{"formula": "orthorhombic CaMg14MnO16", "sg": "Pmmm", "xc": "r²SCAN+U", "3d orbital population per Mn atom (occupied states)": 5.2, "occupied Mn 3d band center relative to the valence band maximum [eV]": -2.78, "2p orbital population per O atom (occupied states)": 5.5, "occupied O 2p band center relative to the valence band maximum [eV]": -4.25}